{"compound": "Sr2Rh3PdGe4", "space_group": "P-4m2", "system": "neutral Rh vacancy (5-fold site), 30-atom cell, from the pure elements", "method": "PET-OMAD-S (machine-learned potential)", "E_form [eV]": 1.54}
{"compound": "monoclinic PbCdSn₂S₄", "space_group": "Pm", "system": "2D sheet, 1 layer", "method": "hybrid DFT (HSE06)", "remark": "doubtful: it includes the strain energy of another functional's geometry", "formation energy from the elements [eV atom⁻¹]": -0.42}
{"compound": "hexagonal ScAg₃Zn₂", "space_group": "P6₃/mmc", "system": "Hf_Sc, 1 in 6", "method": "DFT (r2SCAN)", "ΔE_sub [eV]": 0.91}
{"compound": "hexagonal W₂Se₃Te", "space_group": "P6̄m2", "method": "hybrid DFT (HSE06)", "theoretical largest eigenvalue gap in the neighborhood of the Fermi level [eV]": 1.107, "theoretical E_LUMO − E_HOMO [eV]": 1.107}
{"compound": "hexagonal PdAg", "space_group": "P6̄m2", "system": "(112̄0)-oriented surface, 8.4 Å film", "method": "BLYP", "remark": "doubtful: it includes the strain energy of another functional's geometry", "surface energy γ [J m⁻²]": 0.76}
{"compound": "tetragonal Fe₂PtAl₃", "space_group": "P4/mmm", "method": "MACE-MPA-0 (machine-learned potential)", "lowest Γ-point phonon frequency excluding acoustic modes (imaginary reported as negative) [cm^-1]": 100.2}
{"compound": "monoclinic TiWAl₆", "space_group": "C2/m", "system": "Ti_Al× (next to 8 Al, 1 Ti and 3 W), 24-atom cell, from the pure elements", "method": "rev-vdW-DF2", "remark": "doubtful: it includes the strain energy of another functional's geometry", "E_form [eV]": 0.84}
{"compound": "Ti2Nb4CN5", "space_group": "P1", "system": "neutral Ti vacancy (next to 6 N), 36-atom cell, from the pure elements", "method": "DFT (r2SCAN)", "E_form [eV]": 2.08}
{"compound": "wurtzite magnesium telluride", "system": "Nb_Mg, 1 in 24", "method": "MACE-MPA-0+D3(BJ) (machine-learned potential)", "ΔE_sub [eV]": 3.85}
{"compound": "tetragonal Zr₄IrGa", "space_group": "P4/mcc", "method": "optB86b-vdW", "average DOS within approximately ±0.4 eV of the Fermi level [states/eV per atom]": 1.218}
{"compound": "magnesium aluminate spinel", "space_group": "Fd3̄m", "system": "Cu_Mg, 12.5% Cu", "method": "DFT (r2SCAN)", "cell parameter a [angstrom]": 8.084, "average nearest-neighbor distance at the 4-coordinate dopant site [angstrom]": 1.949, "volumetric strain based on volume per atom [%]": -0.014}
{"compound": "trigonal Sc₆RuTe₂", "space_group": "P31m", "method": "DFT (r2SCAN)", "average DOS within approximately ±0.4 eV of the Fermi level [states/eV per atom]": 0.896}
{"compound": "monoclinic HfGe₂SiO₈", "space_group": "Pm", "system": "V_Si×, 48-atom cell", "method": "N12", "remark": "doubtful: the moment doesn't fit the electron count, so bands are partly filled on this k-mesh", "theoretical largest eigenvalue gap in the neighborhood of the Fermi level [eV]": 2.026, "theoretical E_LUMO − E_HOMO [eV]": 0.000}
{"compound": "Cs2MgCrH6", "space_group": "P-3m1", "system": "neutral Cs interstitial, 30-atom cell, from the pure elements", "method": "hybrid DFT (HSE06)", "remark": "doubtful: it includes the strain energy of another functional's geometry", "E_form [eV]": 3.18}
{"compound": "orthorhombic aluminum oxychloride", "space_group": "Pca2₁", "system": "2D sheet, 2 layers", "method": "r2SCAN+rVV10", "electron band mass [mₑ]": 0.48}
{"compound": "orthorhombic GeSi₃", "space_group": "Pmmn", "system": "Si_Ge×, 32-atom cell", "method": "DFT (LDA)", "theoretical largest eigenvalue gap in the neighborhood of the Fermi level [eV]": 0.429, "theoretical E_LUMO − E_HOMO [eV]": 0.429}
{"compound": "tetragonal La₅Se₄S", "space_group": "I4/mmm", "method": "PET-OMAD-S (machine-learned potential)", "bulk elastic modulus [GPa]": 80}
{"compound": "monoclinic AsOF", "space_group": "P2₁/c", "system": "Ge_As, 1 in 8", "method": "DFT (LDA)", "theoretical largest eigenvalue gap in the neighborhood of the Fermi level [eV]": 2.607, "theoretical E_LUMO − E_HOMO [eV]": 0.512}
{"compound": "CsK4H5", "space_group": "C2/m", "system": "(100) surface, 11.7 Å film", "method": "HSEsol", "remark": "doubtful: it includes the strain energy of another functional's geometry", "surface energy γ [J m⁻²]": 0.31}
{"compound": "Ge8SSe7", "space_group": "Cm", "method": "DD-r2SCANH", "theoretical largest eigenvalue gap in the neighborhood of the Fermi level [eV]": 1.413, "theoretical E_LUMO − E_HOMO [eV]": 1.413}
{"compound": "orthorhombic Sc₂Pt₅Ge", "space_group": "Pbam", "system": "Lu_Sc, 1 in 8", "method": "r2SCAN+D3(BJ)", "average DOS within approximately ±0.4 eV of the Fermi level [states/eV per atom]": 0.515}
{"compound": "rhombohedral MgYPt₄Al₂", "space_group": "R3̄m", "system": "(112̄0)-oriented surface, 6.4 Å film", "method": "hybrid DFT (HSE06)", "theoretical VBM–CBM gap [eV]": 0.00}
{"compound": "SrRhIrGe2", "space_group": "I-4m2", "system": "neutral Ge-on-Rh antisite, 25-atom cell, from the pure elements", "method": "WC", "remark": "doubtful: it includes the strain energy of another functional's geometry", "E_form [eV]": 2.35}
{"compound": "triclinic Ag₂CuAsO₄", "space_group": "P1", "system": "Hg_Ag (8-fold site), 1 in 10", "method": "AM05", "remark": "doubtful: a missing or small moment may come from starting with too little spin, or none", "total spin magnetic moment of the cell [μ_B]": 0.000, "highest spin magnetic moment among all atomic sites [μ_B]": 0.000}